r2SCAN+rVV10 predicts that the Ga adatom on single-layer 1T-ZrS₂ (remark: may depend on the cell and k-mesh) has a d_min(adatom–S) at the lowest-energy adsorption site of 2.68 Å, a vertical distance above the outermost atom of the clean surface, at the minimum-energy site of 1.68 Å, a Bader charge in the ground-state adsorption site of 0.70 e and an adatom local spin magnetic moment, magnitude, by Hirshfeld analysis at the energetically most favorable site of 0.00 Bohr magnetons.
r²SCAN predicts that an In atom (with a share of the trapped electrons; neighbours O at 2.11, 2.17, 2.22 and 2.31 Å; nearest metal In at 2.84 Å; 2.1 Å from the defect) at an O vacancy with one H 2.9 Å away (charge -1; as H on metal; the missing O was bonded to 2 Ga and 1 Zn; the metals nearest to the vacant site are In at 2.1 Å, In at 2.1 Å, Zn at 2.2 Å, Zn at 3.3 Å and Ga at 3.4 Å) in amorphous 2:1:2 indium-gallium-zinc oxide (remark: such values missed their lab check, which had only other elements; a learned potential made the glass; it may ionize in a larger cell; metals trap two of the electrons, and in HSE06 such forms are almost never as stable as charge +1; includes a lasting rearrangement of the glass; the sign means little, as η is near 1) has a ¹¹⁵In nuclear quadrupole coupling constant (C_Q) of -87 MHz and an electric-field-gradient (EFG) asymmetry η of 0.95.
r²SCAN predicts that a free-standing wire, 0.45 nm across and running along [110], of intermetallic ScAl [Pm3̄m] (4 atoms per repeat, as Al2Sc2) (remark: magnetic here, unlike the bulk, perhaps spuriously; functionals differ widely on its moments) has a broadened density of states at the Fermi level (E_F in the band gap) of 0.0004 states/(eV atom).
r2SCAN on r2SCAN+rVV10 geometries predicts that an N atom (bonded to 2 C and Si, and to Mo of the surface) of intact adsorbed SiH3(NMe2) on pristine molybdenum (110) substrate (coverage 0.89 per nm²) (remark: at best metastable, as a reacted form is lower) has a Bader atomic charge q(N) in the electronic ground state of -1.48 e, a Bader charge of N with the core hole (hole charge included) of -1.31 e and an increase in the adsorbate's Bader electron population with the core hole (an overestimate of the charge transfer) of 0.61.
LC-ωPBE-D3(BJ)/SMD//B3LYP-D4 predicts that the aqueous reaction H2O2 + TiF3(NH2) → NH3 + TiF3(OOH) (undissociated molecules at 1 mol/L in pure water, no explicit solvent) (remark: checked against only a few measurements) has a ΔG_rxn at 25 °C of -50.0 kJ mol⁻¹.
DD-PBE0 on HSE06 geometries gives oxygen substituting for carbon neighboring germanium substituting for silicon (O_C–Ge_Si) in 4H-SiC (4H polytype, charge +1, spin 1/2, on the hexagonal site of C and the quasi-cubic site of Si, about Cs symmetry, nucleus: O with 3 Si at 1.83 to 1.85 Å, part of the defect, 2.56 Å from the atom with the most spin) an isotropic hyperfine parameter a for ¹⁷O of -190 MHz, an anisotropic ¹⁷O hyperfine coupling constant b (A∥ = a + 2b) of -11.7 MHz, a ¹⁷O NQCC of 6.21 MHz and a Voronoi spin population of the atom of 0.119 electrons.
rev-vdW-DF2//r2SCAN+rVV10 predicts that the etch step H2O2(g) → H2O (near the surface, with no covalent bond to it) + O (on the site's neighbour Si and the site's own Si), with the surface's Si-Si (the named bond) parted (the first reaction of H2O2 near the Si-Si back bond of (*Si)2(*SiH)Si(OH)) on Si(100)-(2×1), with one H on each dimer atom (1.18 nm² cell) (remark: r2SCAN+rVV10 missed its lab check on barriers; a lower path may exist; another bond may react more easily) has an activation energy from the adsorbed state of 0.64 eV, a barrier height relative to the separated reactants of 0.17 eV and an E_a (reverse) of 5.20 eV.
LC-ωPBE-D3(BJ)/SMD//B3LYP-D4 gives the aqueous cleavage of the Si-H bond of Si(SiH3)3-H (a cluster model of silicon) by F⁻ (1 further explicit water, etchant at 1 mol/L, associative path) (remark: this method missed its lab check; with so few waters the barrier may be far off) a ΔG‡(25 °C, largest rise from reactants or any earlier minimum) of 83.6 kJ mol⁻¹ and a log10 of the per-bond transition state theory rate in s⁻¹ at 25 °C in 1 M etchant of -1.8.